Simulation summary

SiO2 on a Si(001) substrate, Si dangling bond (backed by three Si, a model of the Pb1 centre) with added S near the interface, 0.7 Å into the Si from interface 2 by TASK (remark: one site in one model; a lower structure may be missing; the passivant also bonds to other atoms; the same calculation in HSE06 missed its lab check) => ε(0/-1) − E_VBM, Si 0.34 eV